Calculated properties

the reaction ScCp2Cl(g) + 4 Al(C2H5)3(g) → Al3Sc(s) + AlCl(g) + 2 CpH(g) + 12 C2H4(g) + 5 H2(g) was studied in ωB97M-V with measured sublimation enthalpies and rev-vdW-DF2's formation energy of the solid (remark: this method missed its lab check), where its reaction enthalpy at 298 K equals 12.94 eV. Within RPBE at r2SCAN's lattice, a N substitutional on O paired with a Ge substitutional on In (N<sub>O</sub>–Ge<sub>In</sub>) in bixbyite In<sub>2</sub>O<sub>3</sub> (#206) (charge 0, C1 symmetry, local vibrational mode: the only one) (remark: its lab check passed, but had no case like this) is found to have a mode frequency (harmonic) of 702 cm⁻¹. Within transition-state theory on r2SCAN+rVV10, the reaction N-H* + ZrCl4 → N-ZrCl3* + HCl (first ligand exchange) on β-Si<sub>3</sub>N<sub>4</sub>(0001) terminated with 6.0 NH<sub>2</sub> and 6.0 NH groups per nm² (1.50 nm² slab cell) (remark: this method missed its lab check on barriers; a higher saddle may lie on the way; other bonds change too; the products lie above the transition state) is found to have a log10[k(100 °C)/s⁻¹], starting from the adsorbed state of -0.3, a log10[k(200 °C)/s⁻¹], starting from the adsorbed state of 2.5, a log10[k(300 °C)/s⁻¹], starting from the adsorbed state of 4.4 and a log10[k(400 °C)/s⁻¹], starting from the adsorbed state of 5.7. Within RPBE//rev-vdW-DF2, adsorbed SiO on Ir(111) (remark: the same calculation in rev-vdW-DF2 missed its lab check on binding energies) is found to have a harmonic free energy of adsorption at 10 Pa and 200 °C of -1.36 eV, a harmonic free energy of adsorption at 10 Pa and 300 °C of -1.13 eV and a harmonic free energy of adsorption at 10 Pa and 400 °C of -0.89 eV. The reaction WOCl4 → WOCl3* + Cl* on pristine TiN(100) (lateral cell area: 1.16 nm²) was studied in r2SCAN+rVV10, where its Bader charge of the reacting Ti atom at the transition state equals 1.81 e, its Bader charge of the reacting W atom at the transition state equals 1.92 e and its Bader charge of the reacting Cl atom at the transition state equals -0.70 e. Within LDA on r2SCAN+rVV10 geometries, a t-HfO<sub>2</sub> (110) slab in vacuum (P42/nmc, 6 cation layers) (planes indexed using lattice constants 3.6, 3.6, 5.2 Å, after adsorption of 4 H<sub>2</sub>O on each face of the 26 Å² cell) (remark: the same calculation in r2SCAN+rVV10 missed its lab check; the bare film was held to its symmetry) is found to have a ΔE<sub>ads</sub> per H<sub>2</sub>O vs. the bare slab (exothermic if negative) of -1.695 eV. A Sc substitutional on Ru (Sc<sub>Ru</sub>) in CsCl-type RuAl was studied in DFT (PBEsol) (remark: not checked against measurements), where its V<sub>rel</sub> equals 8.3 Å^3, its strain derivative of the formation energy under tensile biaxial strain in the (001) plane equals -119 meV/% and its ∂E<sub>form</sub>/∂ε for [100] uniaxial loading with free lateral relaxation, tensile strain positive equals -40 meV/%. A Zn atom (in C2H5Zn; bonded to C, and to Ge of the surface) of reacted ZnEt2 (split into C2H5Zn (on Ge) and C2H5 (on Si)) on hydrogen-passivated Si<sub>0.5</sub>Ge<sub>0.5</sub>(100)-2×1 surface (one H on each dimer atom) (surface concentration Γ = 0.82 nm⁻²) was studied in PBEsol ΔSCF on r2SCAN+rVV10 geometries (remark: not checked against measurements; one random arrangement of the alloy; other products may be lower), where its core-level Zn 2p3/2 binding-energy shift (relative to Zn bonded to 2 C in gaseous ZnEt2) equals -1.28 eV. Within r2SCAN + T-matrix and Boltzmann transport, C on O's site in rutile GeO2 (P42/mnm) (neutral, 1e20 defects/cm³) (remark: this method missed its lab check; the change in the bonds probably reaches beyond the atoms calculated) is found to have a mean inverse phonon lifetime at 1.5 THz from defect-induced force-constant changes alone of 0.29 ns⁻¹, a mean inverse phonon lifetime at 2 THz from defect-induced force-constant changes alone of 0.96 ns⁻¹, a mean inverse phonon lifetime at 3 THz from defect-induced force-constant changes alone of 6.8 ns⁻¹, a mean inverse phonon lifetime at 4 THz from defect-induced force-constant changes alone of 42 ns⁻¹, a mean inverse phonon lifetime at 6 THz from defect-induced force-constant changes alone of 49 ns⁻¹ and a mean inverse phonon lifetime at 8 THz from defect-induced force-constant changes alone of 30 ns⁻¹. Within rev-vdW-DF2 with HSE06 band edges, B on Ge's site in GeSi3 (P-4m2) (an ordered alloy, with the pure elements as reservoirs) (remark: not checked against measurements) is found to have an energy of defect formation with the Fermi level at the gap centre of 0.31 eV and a lowest-formation-energy charge state at midgap of -1 e. Al diffusion via vacancies in ZrN (#225) (N-site species + V_N pair, chemical-potential range cut off by elemental precipitation or spontaneous vacancies, stability against other compounds not imposed) was studied in optB86b-vdW on r2SCAN geometries (remark: the same calculation in r2SCAN missed its lab check; diffusion in real samples may be far faster), where its activation energy of diffusion with equilibrium vacancies, Zr-rich equals 2.32 eV and its activation energy of diffusion with equilibrium vacancies, N-rich equals 5.14 eV. An Al atom (in CH3Al; bonded to C, and to 3 O of the surface) of reacted AlHMe2 (split into CH3Al (on O), H (on Al) and CH3 (on Al)) on Al<sub>2</sub>O<sub>3</sub>(0001) (α phase, clean surface) (surface concentration Γ = 0.73 nm⁻²) was studied in PBEsol ΔSCF on r2SCAN+rVV10 geometries (remark: its lab check passed, but had no case like this; its calibration, in a metal, may not carry over; other products may be lower), where its Al 2p3/2 core ionization energy (relative to the vacuum level of the surface with no adsorbate, calibrated using one experimental peak) equals 78.75 eV. Within r2SCAN+rVV10//rev-vdW-DF2, a cod adlayer on Cu(111) (0.9 nm² cell, cod: 1,5-cyclooctadiene) (remark: not checked against measurements; at best metastable in rev-vdW-DF2) is found to have a ΔE<sub>ads</sub> per adsorbate (mean, 3.3 nm^-2, negative = exothermic) of -0.77 eV. The reaction O-H* + SiMe3Cl + pyridine → O-SiMe3* + pyridine·HCl (first ligand exchange) on α-cristobalite SiO2(101) with 4.9 single silanols per nm² (1.63 nm² cell) was studied in ωB97M-V//r2SCAN+rVV10 (remark: not checked against measurements), where its co-adsorption energy of both molecules before reaction, negative if bound equals -1.40 eV, its reaction energy with both reactants and products at infinite separation equals -0.61 eV, its reaction energy from separated reactants to separated products, best site found equals -0.72 eV, its reaction energy from separated reactants to adsorbed products, before desorption equals -1.72 eV and its desorption energy of the volatile product equals 1.11 eV. Within PBEsol on r2SCAN+rVV10 geometries, Si_Al substitutional defect at the 180° DW on (21-30) in wz-AlN (kinked IDB*, kink spacing 2½ cells, migrating by kink motion, charge state +1, one defect per 82 Å² of wall) (remark: not checked against measurements; uncorrected for its images' field, which can attract the wall) is found to have a barrier to the wall stepping through the defect in the more favourable direction of 1.479 eV, a domain-wall step barrier through the defect, harder direction of 1.479 eV, an E<sub>a</sub> for domain-wall motion past the defect (overall, easy direction) of 1.479 eV and an overall DW propagation barrier across the defect site (harder direction) of 1.544 eV. Ta3Ga2 (P4/mbm) (r2SCAN structure) was studied in LAK + Boltzmann transport with a constant mean free path (remark: the same calculation in r2SCAN missed its lab check; so anisotropic that a polycrystal's value can lie far from the mean), where its low-field ordinary Hall constant at 295 K for a field applied along the a direction (positive if hole-like) equals 4.83 ×10⁻¹⁰ m³/C, its low-field ordinary R<sub>H</sub> (295 K, H ∥ c) equals -1.97 ×10⁻¹⁰ m³/C and its low-field ordinary Hall constant at 295 K, averaged over field directions (positive if hole-like) equals 2.56 ×10⁻¹⁰ m³/C. Within rev-vdW-DF2, the NO overlayer on ScSi(010) (mixed Sc/Si termination, c < a < b) (simulation cell of 1.16 nm² in the surface plane) (remark: the surface itself rearranges; at best metastable in rev-vdW-DF2; the program warned about an electronic state) is found to have a work function at an adsorbate density of 6.9 nm⁻² of 3.74 eV and an average net Bader charge on each adsorbate at 6.9 nm^-2 of -2.08 e. Within rev-vdW-DF2, AlMe3 adsorbed on bare NiSi(010), in the setting Pnma, whose b is the shortest axis (adsorbed as the whole molecule, 0.89 per square nanometre) (remark: may include a relaxation of the slab itself; the thin slab distorts; the surface is metastable, as it has a lower form; at best metastable, as a reacted form is lower in r2SCAN+rVV10) is found to have a d<sub>min</sub>(Al_ads-Ni_surf) of 2.42 Å. An O atom (bonded to 4 In; 2.88 Å from the defect) at interstitial H (charge +1; as a hydroxyl; nearest metals In at 2.6 Å, In at 2.7 Å, In at 2.8 Å, Ga at 3.0 Å and In at 3.2 Å) in amorphous In-Ga-Zn-O (In:Ga:Zn = 10:1:1) was studied in LAK on r2SCAN geometries (remark: such values missed their lab check; a learned potential made the glass), where its electric quadrupole coupling constant C_Q of the O-17 nucleus equals 3.09 MHz. the aqueous cleavage of the Si-O bond of Si((CH2)3NH2)(OH)2-OSiH3 (a cluster model of a low-k film or a silane's monolayer) by water (+3 explicit H2O, pure H2O, associative) was studied in LC-ωPBE-D3(BJ)/SMD//B3LYP-D4 (remark: this method missed its lab check; in ωB97M-V/SMD it lies below a neighboring minimum, so is no barrier from that side), where its Gibbs free energy of the second transition state (H transfer) relative to the separated reactants at 25 °C equals 61.6 kJ mol⁻¹. Within RPBE on rescaled rev-vdW-DF2 geometries, Cl substituting for one Ni atom 2.0 Å beneath the (111) surface of ferromagnetic Ni (remark: the same calculation in rev-vdW-DF2 missed its lab check on pure metals) is found to have a formation energy of substitutional Cl on the Ni site, with μ_Cl from gas-phase HCl − ½ H<sub>2</sub> and μ_Ni from ferromagnetic bulk Ni of 3.46 eV and an E<sub>seg</sub> (vs. equivalent site 4.0 Å deep, negative when this site is preferred) of -0.02 eV. Within scalar-relativistic ωB97M-V, a free pair of neutral zinc and indium atoms (pair energy minus the sum of the isolated-atom energies, lowest state found) (remark: not checked against measurements) is found to have an interaction energy at a separation of 0.3 Å of 9109.9 eV, an interaction energy at a separation of 0.35 Å of 6104.7 eV, an interaction energy at a separation of 0.4 Å of 4271.7 eV, an interaction energy at a separation of 0.45 Å of 3072.3 eV, an interaction energy at a separation of 0.5 Å of 2189.1 eV and an interaction energy at a separation of 0.6 Å of 1169.1 eV. Within r2SCAN meta-GGA, H interstitial in amorphous Ga-Zn-O (Ga:Zn = 5:1) (realization no. 7 of the 174-atom cell) (remark: a learned potential made the glass; not checked against measurements; the RPA puts such levels lower in energy) is found to have a (+1/-1) CTL below the CBM (minimum-energy site for each charge, hydridic H only at -1) of -0.55 eV and a (+1/-1) charge transition level below the conduction band minimum, between the most stable site of each charge state of -0.29 eV. 2D GeS (monolayer, SnS prototype) (in a form with the polar displacement turned along the zigzag axis, on the polar form's lattice) was studied in r2SCAN meta-GGA (remark: not checked against measurements), where its energy relative to the polar phase equals 971.71 meV per 4-atom cell. Within r2SCAN+rVV10, polar Pca2₁ ZrO<sub>2</sub> containing Co on 3.12% of cation sites together with compensating O-site vacancies on 1.56% of O sites (stress-free, Zr<sub>31</sub>CoO<sub>63</sub> SQS supercell, one configuration) is found to have an effective coordination of Co atoms of 5.4, an average length of bonds to Co of 2.109 Å, an effective coordination of Zr atoms of 6.7, an average length of bonds to Zr of 2.143 Å, an effective coordination of O atoms of 3.4 and an average length of bonds to O of 2.141 Å. Within ωB97M-V//ωB97X-D3(BJ), the gas-phase dissociative ionization e⁻ + MoCpCl(CO)2 → MoCl(CO)2 + Cp⁺ + 2 e⁻ (remark: not checked against measurements; a ground state's spin is unsure) is found to have a thermodynamic threshold energy at 0 K of 12.29 eV. Within PBE0-D3(BJ)/SMD//B3LYP-D4, the aqueous cleavage of the Si-O bond of Si(SiH3)3-OH (a cluster model of silicon) by F⁻ (3 added explicit waters, c(etchant) = 1 mol/L, along the associative path) (remark: this method missed its lab check; the change with temperature is unreliable) is found to have a per-bond log10 TST rate (rate in s⁻¹) for 1 M etchant at T = 80 °C of -1.0. Na<sub>3</sub>AgIn<sub>2</sub> (#227) (cell and coordinates from the r²SCAN meta-GGA) was studied in r2SCAN+SOC + Boltzmann transport with a constant mean free path (remark: the same calculation in r2SCAN missed its lab check; may not be converged), where its apparent carrier conc. n<sub>Hall</sub> at 295 K (from magnitude of avg. R<sub>H</sub>) equals 0.718 ×10²² cm⁻³ and its Hall-effect mobility at 295 K per nm of carrier mean free path equals 2.53 cm²/(V s). Within B2GP-PLYP-D3(BJ)//ωB97X-D3(BJ), electron-impact cracking of GeCl<sub>2</sub>(OH<sub>2</sub>) gas to GeCl(OH<sub>2</sub>)⁺ + Cl + 2e⁻ (remark: not checked against measurements) is found to have a thermodynamic threshold energy at 0 K of 10.53 eV. the gas-phase dissociative electron attachment e⁻ + CF3OCF=CF2 → CF2CFO⁻ + CF3 (parent molecule: perfluoro(methyl vinyl ether)) was studied in B2GP-PLYP-D3(BJ)//ωB97X-D3(BJ) (remark: not checked against measurements), where its thermodynamic threshold energy at 0 K equals 0.18 eV. Within r2SCAN+rVV10, the reaction Zr-O + NH3 → Zr-NH2 + H-O of one molecule with one Zr-O bond in non-crystalline ZrO<sub>2</sub> (one typical bond, r = 2.05 Å, θ(Zr–O–Zr) = 98°/140° to it, nearest neighbors of attacked Zr: 7 O, of leaving O: 3 Zr) (remark: a learned potential made the glass; other bonds change too; includes a lasting rearrangement of the glass) is found to have a ZPE correction to the energy of the unreacted molecule next to the bond (relative to the free gas and bare glass) of 0.17 eV. the aqueous conversion of [Ti(C5H8NO2)(OH)3(H2O)] (distorted octahedral, singlet, ligand bound by 1 amine N and 1 carboxyl O) to [Ti(C5H9NO2)(OH)4] (trigonal bipyramidal, singlet, ligand bound by 1 carboxyl O, protonated at amine N) (balanced by liquid water; ligand, in any protonation state: L-prolinate) was studied in r2SCAN-D4/SMD//B3LYP-D4 with no outer waters (remark: not checked against measurements), where its standard ΔG at 25 °C equals 14.2 kJ mol⁻¹.